First-principles data

With transition-state theory on r²SCAN+rVV10, we obtain for the reaction MoO2Br2 → MoO2Br* + Br* at a full inhibitor layer of aniline (bound by aniline → C6H6N* + ½ H2; 2.7 per nm²), less one molecule per cell, on bare W(110) (1.48 nm² cell, gas at 10 Pa) (remark: not checked against measurements; with estimated vibrations) an Arrhenius activation energy for reaction from the adsorbed state (400 °C) of 0.35 eV, a log10 of the pre-exponential factor for the reaction from the adsorbed state in s⁻¹ at 400 °C of 13.2, a lg(k/s⁻¹) for the reaction starting from the adsorbed state, 400 °C of 10.6, a base-10 logarithm of the reverse rate coefficient in s⁻¹ at 400 °C of 11.3 and a log10 of the forward turnover frequency in s⁻¹ at 400 °C, neglecting the reverse reaction of 4.1.